DFT results

the aqueous-phase ligand exchange between [MoO(OH)3(H2O)] and C2H5NO2 yielding [MoO(C2H4NO2)(OH)2(H2O)] + H2O (ligand, in any protonation state: glycinate) was studied in r2SCAN-D4/SMD//B3LYP-D4 with 12 explicit outer waters (remark: not checked against measurements, and ωB97M-V/SMD's mean absolute error on binding constants is 2.5 log units), where its decadic logarithm of Keq at 25 °C equals -0.5.
Ru replacing Zn (Ru_Zn) in ZnO (charge 0, spin 2, about Cs symmetry, nucleus: O with 4 Zn at 1.98 to 1.99 Å, 3.11 Å from the atom with the most spin) was studied in PBEsol on HSE06 geometries, where its Fermi contact hyperfine coupling a_iso of ¹⁷O equals -5.25 MHz, its uniaxial hyperfine constant b of the oxygen-17 nucleus (A∥ = a + 2b) equals -0.88 MHz, its oxygen-17 quadrupole coupling constant (QCC) equals -0.24 MHz and its Voronoi atomic spin population ρ equals 0.023 electrons.
An O atom (bonded to 1 In and 2 Ga; 3.05 Å from the defect) at an O vacancy holding two H (charge 0; as two H on metals; the missing O was bonded to 2 Ga; nearest metals Ga at 1.7 Å, Ga at 1.9 Å, Ga at 2.6 Å, In at 3.4 Å and In at 3.5 Å) in amorphous In-Ga oxide (In:Ga = 1:2) was studied in r²SCAN (remark: such values missed their lab check; a learned potential made the glass; includes a lasting rearrangement of the glass), where its ¹⁷O quadrupolar coupling constant C_Q equals 5.02 MHz and its quadrupolar asymmetry equals 0.65.
Within r2SCAN+rVV10, lanthanum-doped ZrO2 in the polar Pca2_1 phase, La on 6.25% of cation sites with compensating V_O on 1.56% of O sites (-1% biaxially strained (001) film, disorder represented by a single Zr30La2O63 SQS, concerted polarization flip, polar and spacer layers exchanging roles) (remark: this method missed its lab check; real films switch at far lower fields) is found to have an intrinsic coercive field from the maximum slope of the switching path, forward of 8.8 MV/cm and an ideal coercive field from the steepest point of the switching energy profile, backward of 2.1 MV/cm.
One impact of a neutral 25 eV Ar atom on mixed Cl/F-terminated Si(100)-(2×1) made by exchanging 6.8 Cl per nm² for F on dimers fully capped with one Cl per dimer atom (impinging along the normal, aimed 0.1 Å from the highest Si, with the line 0.59 Å from an F atom 1.5 Å over the top and 0.10 Å from an Si atom in the top level, surface at 0 K, at maximum projectile force) was studied in r2SCAN+rVV10 on r2SCAN geometries (remark: not checked against measurements; one trajectory, not a mean), where its relative potential energy (reference: substrate at rest, projectile far from the surface) equals 8.33 eV.
interstitial H near the Ge(001)/GeO2 interface (5.0 Å from interface 1 in a-GeO2, bonded to 1 O for q = +1 and to 1 O for q = -1) was studied in TASK (remark: one site in one model; includes a wider rearrangement of the stack; the H stays a proton, with its electrons on the stack's own atoms; not converged with the cell's size; its depth differs with its charge; the same calculation in HSE06 missed its lab check), where its +1/-1 trap level above the germanium valence band edge equals 0.08 eV.
Within PBEsol ΔSCF on r2SCAN+rVV10 geometries, a Si atom (bonded to 3 H and Si, and to O and Hf of the surface) of intact adsorbed Si2H6 on bare, unpassivated (001) surface of the monoclinic polymorph of HfO2 (surface concentration Γ = 0.95 nm⁻²) (remark: its lab check passed, but had no case like this; the surface is metastable, as it has a lower form; at best metastable, as a reacted form is lower; a bond of the surface opens) is found to have a Si 2p3/2 BE (vs. E_vac of the adsorbate-free surface, one-point calibration to experiment) of 106.83 eV.
Within r²SCAN, a Ga atom (bonded to 5 O; to 4 O without the defect; 3.36 Å from the defect) at an O vacancy holding one H (charge +1; as H on metal; the missing O was bonded to 3 Ga; nearest metals Ga at 1.8 Å, Ga at 2.0 Å, Ga at 2.1 Å, Ga at 3.1 Å and Ga at 3.6 Å) in In-Ga-O in the amorphous phase (In:Ga at. ratio 1:5) (remark: such values missed their lab check; a learned potential made the glass) is found to have a ⁷¹Ga quadrupole coupling C_Q (eQV_zz/h) of -21.7 MHz and a quadrupolar asymmetry of 0.86.
Within transition-state theory with Eckart tunneling on ωB97M-V//ωB97X-D3(BJ), the ligand redistribution TiBr4(g) + TiCl4(g) → TiBr3Cl(g) + TiBrCl3(g) (remark: not checked against measurements) is found to have a log10 of the bimolecular rate constant in cm³/(molecule·s) at 100 °C (high-pressure limit) of -17.2, a log10 of the bimolecular rate constant in cm³/(molecule·s) at 200 °C (high-pressure limit) of -16.7, a log10 of the bimolecular rate constant in cm³/(molecule·s) at 300 °C (high-pressure limit) of -16.4 and a log10 of the bimolecular rate constant in cm³/(molecule·s) at 400 °C (high-pressure limit) of -16.2.
the reaction Al(CH3)2Cl* → Al(CH3)2* + Cl* on Al-terminated γ-TiAl(110) precovered with 7.3 Br per nm² (1.37 nm² cell) was studied in harmonic transition-state theory on RPBE//rev-vdW-DF2 (remark: the surface itself rearranges; the layer has a lower arrangement that the search missed; may include a further rebuilding of the surface; may be too fast, as any rise to the separated fragments isn't counted), where its log10 of the forward rate constant in s⁻¹ at 200 °C equals 6.1, its log10 of the forward rate constant in s⁻¹ at 300 °C equals 7.2 and its log10 of the forward rate constant in s⁻¹ at 400 °C equals 7.9.
Within r2SCAN on r2SCAN+rVV10 geometries, a surface Ti atom (bonded to 5 O, and to N of the adsorbate; 0.7 Å below the adsorbate-free surface's top heavy atom; one of 2 alike) beside intact adsorbed SiH(NMe2)3 on bare anatase TiO2(101) (coverage 0.86 per nm²) (remark: at best metastable, as a reacted form is lower; less sure, as electrons probably drifted into a level that the hole pulls down) is found to have a Ti Bader charge (core-hole state, incl. hole charge) of 2.07 e.
The Ga-vacancy pair (Ga_Hf–V_O) in ordered Hf0.5Zr0.5O2 (#7) (2Hf+1Zr-coordinated O site (mean 2.11 Å), net spin polarization 1 μB in the +2 charge state and 0 μB in the +1 charge state) was studied in HSE (remark: the host also self-traps holes; such energies were too low in their lab check), where its vertical optical ionization energy, hole to the valence band, initial charge state +2 equals 1.94 eV.
An In atom (bonded to 5 O; 3.11 Å from the defect) at interstitial H (charge -1; as a hydroxyl; nearest metals In at 2.8 Å, In at 2.9 Å, Ga at 2.9 Å, In at 3.0 Å and In at 3.1 Å) in In-Ga-O in the amorphous phase (In:Ga at. ratio 2:1) was studied in r²SCAN (remark: such values missed their lab check, which had only other elements; a learned potential made the glass; metals trap two of the electrons, and in HSE06 such forms are almost never as stable as charge +1; includes a lasting rearrangement of the glass), where its C_Q(¹¹⁵In) equals 334 MHz and its quadrupolar asymmetry equals 0.41.
layered hexagonal (held flat) GaN with Be on 8.33% of the cation sites and Ti on 8.33% of the cation sites (stress-free, one quasi-random Ga40Be4Ti4N48 cell) was studied in HSE06 on r2SCAN+rVV10 geometries (remark: not checked against measurements), where its ΔE vs. wurtzite (B4) equals 373.2 meV per formula unit.
Within r2SCAN-D4//ωB97X-D3(BJ), WO2Cl2(g) + HN(CH3)2(g) → WO2(N(CH3)2)Cl(g) + HCl(g) (remark: the same calculation in ωB97M-V missed its lab check on activation energies) is found to have a Δ‡H at 298 K (singlet PES, referenced to separated reactants) of 24.4 kJ mol⁻¹.
Within ωB97M-V without VV10//ωB97X-D3(BJ), gaseous LaCp2Br (name: bromobis(cyclopentadienyl)lanthanum) (remark: not checked against measurements) is found to have an electronic contribution to the mean static polarizability of 25.2 Å3.
Within HISS, the O-vacancy pair (O_N–V_N) in beta-Si3N4 (#176) (on N bonded to 3 Si at 1.73 Å on average and N bonded to 3 Si at 1.74 Å on average, magnetization 0 μB per cell at charge +2 and 1 μB per cell at charge +1, not the lowest-energy form at charge +2) (remark: one charge is never the lowest (negative U); the pair isn't bound at some charges; such values missed their lab check) is found to have a PL FWHM (0 K, electron capture, initial charge +2) of 0.57 eV and a luminescence band width at 0 K for capture of a hole by the defect with charge +1 of 0.54 eV.
the oxidation of the Si-Ge linkage of the cluster SiH3-GeH3, modelling SiGe, by aqueous CH₃COOOH in the presence of HF (3 extra waters included explicitly, relative to the preassociated etchant at 1 M, single-step oxidation path) was studied in LC-ωPBE-D3(BJ)/SMD//B3LYP-D4 (remark: this method missed its lab check; ωB97M-V's barriers for Ge and SiGe are far above those from measured etch rates), where its maximum Gibbs energy rise from the reactants or any minimum to a later transition state at 25 °C equals 136.7 kJ mol⁻¹ and its log10 k (Eyring, per bond, k in s⁻¹, 25 °C, 1 M preassociated etchant) equals -11.2.
Within r²SCAN, the C-vacancy pair (C_O–V_O) in beta-Ga2O3 (on O bonded to 4 Ga at 2.01 Å on average and O bonded to 3 Ga at 1.87 Å on average, magnetization 0 μB per cell at charge +2 and 1 μB per cell at charge +1, not the lowest-energy form at charge +1) (remark: one charge is never the lowest (negative U); one vibration describes it poorly; from an extrapolated curve; such values missed their lab check) is found to have an electron–phonon coupling strength (Huang–Rhys factor) in charge state +1, from the geometry of charge state +2 of 73.
Within HSE06 on r2SCAN+rVV10 geometries, tetragonal P42/nmc ZrO2 co-doped with Ta on 6.25% of cation sites and N on 3.12% of anion sites (fully relaxed Zr30Ta2O62N2 supercell, one special quasi-random structure) (remark: not checked against measurements) is found to have an energy of the highest filled state with respect to the polar Pca2_1 phase's, with the anions as the alignment reference of -0.13 eV and a ΔE_CBM vs polar Pca21 phase (anion alignment) of 0.18 eV.
Within ωB97M-V//ωB97X-D3(BJ), gas-phase protolytic ligand exchange between IrCl(CO)3 and HN(CH3)2 forming Ir(N(CH3)2)(CO)3 and HCl (remark: this method missed its lab check on transition metals' reaction enthalpies) is found to have a 298 K reaction enthalpy of 101.1 kJ mol⁻¹, a reaction free energy ΔG at 100 °C and 1 bar of 112.5 kJ mol⁻¹, a reaction free energy ΔG at 200 °C and 1 bar of 115.6 kJ mol⁻¹, a reaction free energy ΔG at 300 °C and 1 bar of 118.5 kJ mol⁻¹ and a reaction free energy ΔG at 400 °C and 1 bar of 121.3 kJ mol⁻¹.
Within r2SCAN+rVV10, the band of the C-H stretch of CH bonded to two C and Ru (5 modes per cell) at the reacting site after the step O-H* + RuCp2 → O-Ru(C5H5)* + CpH on hydroxyl-covered (0001) face of alpha-Al2O3 with 15.3 bridged OH groups/nm² (lateral cell size 1.4 nm²) (remark: not checked against measurements; the product may have lower forms) is found to have a surface-normal component of the infrared intensity per cell of 4.7 km/mol.
Within HSE06 on r2SCAN geometries, an O atom (neighbours Ga at 1.90 Å (which has 5 O), Ga at 1.98 Å (4 O), In at 2.11 Å (5 O), Zn at 2.20 Å (5 O); 2.47 Å from the defect) at an O vacancy (charge 0; the missing O was bonded to 2 In and 2 Ga; nearest metals Ga at 1.6 Å, In at 1.8 Å, In at 2.5 Å, Ga at 2.8 Å and Zn at 2.9 Å) in amorphous InGaZnO_x (In/Ga/Zn molar ratio 2/3/1) (remark: such values missed their lab check; a learned potential made the glass) is found to have a ¹⁷O quadrupolar coupling constant C_Q of 4.94 MHz and a quadrupolar asymmetry of 0.67.
The reaction BCl2* + H* → BCl* + HCl(g) (elimination from an adsorbed fragment; the group's Cl leaves with the other site's H, and its B atom bonds to that site) at the two atoms of one dimer (Ge-BCl2 and Ge-H) on H-terminated Ge(001)-(2×1) except at the reaction site (2.56 nm² slab cell) was studied in r2SCAN+rVV10 (remark: other bonds change too), where its ΔZPE of reaction (to separated products) equals -0.07 eV.